Computed values

According to r2SCAN meta-GGA, RhCo (C2/m, no. 12) has an electronic density of states near the Fermi level (within about 0.2 eV) of 0.821 states/eV per atom, an average vF of 3.632 10⁵ m/s, a spin polarisation in the vicinity of the Fermi level of -49.27 % and a highest spin magnetic moment among all atomic sites of 2.137 μB.
At the GGA-PBEsol level, the (112̄0) surface of ScCu₂N₂I (P6̄m2, no. 187) (6.5 Å film) shows an electronic density of states near the Fermi level (within about 0.2 eV) of 0.633 states/eV per atom.
According to GGA-PBE, the (100) surface of NbWSi4 (C2/m) (8.0 Å film) has an electronic density of states near the Fermi level (within about 0.2 eV) of 0.597 states/eV per atom.
According to GGA-PBE, the (10-10) surface of Hf3As2S3 (P-62m) (18.5 Å film) has an electronic density of states near the Fermi level (within about 0.2 eV) of 0.140 states/eV per atom.
At the GGA-PBEsol level, PdNi₅ (P2/m, no. 10) shows an electronic density of states near the Fermi level (within about 0.2 eV) of 1.660 states/eV per atom, a spin polarisation in the vicinity of the Fermi level of -78.98 % and a highest spin magnetic moment among all atomic sites of 0.687 μB.
At the GGA-PBEsol level, the (110) surface of Fe₄Ni (I4/m, no. 87) (8.9 Å film) shows an electronic density of states near the Fermi level (within about 0.2 eV) of 1.170 states/eV per atom, a spin polarisation in the vicinity of the Fermi level of -61.87 % and a highest spin magnetic moment among all atomic sites of 2.903 μB.
According to GGA-PBE, the (010) surface of TiMoAl6 (C2/m) (9.5 Å film) has an electronic density of states near the Fermi level (within about 0.2 eV) of 0.556 states/eV per atom.
According to GGA-PBE, the (010) surface of Hf₄ZrN₅ (Immm, no. 71) (6.8 Å film) (remark: doubtful) has an electronic density of states near the Fermi level (within about 0.2 eV) of 0.403 states/eV per atom.
At the GGA-PBE level, the (001) surface of TiW₂ (Fmmm, no. 69) (20.0 Å film) shows an electronic density of states near the Fermi level (within about 0.2 eV) of 1.025 states/eV per atom.
According to GGA-PBE, the (010) surface of rammelsbergite (NiAs₂) (Pnnm, no. 58) (8.6 Å film) has an electronic density of states near the Fermi level (within about 0.2 eV) of 0.515 states/eV per atom.
According to GGA-PBEsol, the (112̄0) surface of VNbC₂ (P6̄m2, no. 187) (7.3 Å film) has an electronic density of states near the Fermi level (within about 0.2 eV) of 0.513 states/eV per atom.
At the DFT-LDA level, the (112̄0) surface of RuNiAl₄ (R3̄m, no. 166) (6.1 Å film) shows an electronic density of states near the Fermi level (within about 0.2 eV) of 0.521 states/eV per atom.
According to GGA-PBEsol, a nanosheet of 1T-PtSe₂ (P3̄m1, no. 164) (3 layers) (remark: doubtful) has an electronic density of states near the Fermi level (within about 0.2 eV) of 0.170 states/eV per atom.
At the GGA-PBE level, rutile-type IrO₂ shows an electronic density of states near the Fermi level (within about 0.2 eV) of 0.501 states/eV per atom.
According to GGA-PBEsol, the (101̄0) surface of NiAs-type MnSb (P6₃/mmc, no. 194) (7.1 Å film) has an electronic density of states near the Fermi level (within about 0.2 eV) of 0.602 states/eV per atom, a spin polarisation in the vicinity of the Fermi level of 7.46 % and a highest spin magnetic moment among all atomic sites of 3.375 μB.
At the GGA-PBEsol level, a slab model of the (101̄0) surface of Mg₂PtSi (about 7 Å thick (on the ordered crystal's own axes), with In for the outermost Mg) shows an electronic density of states near the Fermi level (within about 0.2 eV) of 0.433 states/eV per atom.
According to DFT-LDA, the (100) surface of BaCoNiAs₂ (I4̄m2, no. 119) (8.1 Å film) has an electronic density of states near the Fermi level (within about 0.2 eV) of 0.740 states/eV per atom and a highest spin magnetic moment among all atomic sites of 0.000 μB.
According to GGA-PBE, Ge3C (P3m1) has an electronic density of states near the Fermi level (within about 0.2 eV) of 0.211 states/eV per atom and an average vF of 4.300 10⁵ m/s.
At the RPBE level, a slab model of the (111) surface of Rh (about 11 Å thick) shows an electronic density of states near the Fermi level (within about 0.2 eV) of 1.588 states/eV per atom.
At the revPBE level, MnCoPd₂ (Pmmm, no. 47) shows an electronic density of states near the Fermi level (within about 0.2 eV) of 0.832 states/eV per atom, an average vF of 3.046 10⁵ m/s, a spin polarisation in the vicinity of the Fermi level of -64.79 % and a highest spin magnetic moment among all atomic sites of 3.767 μB.
According to GGA-PBE, the (110) surface of OsCoSb₄ (P2/m, no. 10) (8.5 Å film) has an electronic density of states near the Fermi level (within about 0.2 eV) of 0.653 states/eV per atom.
At the WC level, the (110) surface of TiZrCN (P4/mmm, no. 123) (11.2 Å film) shows an electronic density of states near the Fermi level (within about 0.2 eV) of 0.362 states/eV per atom.
At the GGA-PBEsol level, C54 TiSi2 (Fddd) shows an electronic density of states near the Fermi level (within about 0.2 eV) of 0.372 states/eV per atom.
At the DFT-LDA level, the (110) surface of CsCl-type MgRh (4.4 Å film) shows an electronic density of states near the Fermi level (within about 0.2 eV) of 1.615 states/eV per atom.
At the GGA-PBE level, the (001) surface of MoAl₁₂ (Im3̄, no. 204) (7.6 Å film) shows an electronic density of states near the Fermi level (within about 0.2 eV) of 0.405 states/eV per atom.
At the r2SCAN meta-GGA level, the (100) surface of Au₉HgSn₂ (C2, no. 5) (4.4 Å film) (remark: doubtful) shows an electronic density of states near the Fermi level (within about 0.2 eV) of 0.249 states/eV per atom.
According to PBE+D2, the (111) surface of bcc K (16.8 Å film) has an electronic density of states near the Fermi level (within about 0.2 eV) of 0.896 states/eV per atom.
According to r2SCAN meta-GGA, the (101̄0) surface of 211 MAX phase V₂AlC (10.1 Å film) has an electronic density of states near the Fermi level (within about 0.2 eV) of 0.730 states/eV per atom.
According to PBE+D2, ZrSeTe (P3̄m1, no. 164) has an electronic density of states near the Fermi level (within about 0.2 eV) of 0.253 states/eV per atom.
According to PBE+D3(BJ), TaSe₂ (P6₃/mmc, no. 194) has an electronic density of states near the Fermi level (within about 0.2 eV) of 0.774 states/eV per atom.
At the r2SCAN meta-GGA level, L10 AuCu (P4/mmm, no. 123) shows an electronic density of states near the Fermi level (within about 0.2 eV) of 0.287 states/eV per atom and an average vF of 11.62 10⁵ m/s.
At the optB86b-vdW level, α-Fe₂O₃ (R3̄c, no. 167) shows an electronic density of states near the Fermi level (within about 0.2 eV) of 1.333 states/eV per atom, a spin polarisation in the vicinity of the Fermi level of -32.73 % and a highest spin magnetic moment among all atomic sites of 3.017 μB. Measurements on Fe2O3 (R-3c) find an ordered moment of 5 μB (α, corundum, for Fe).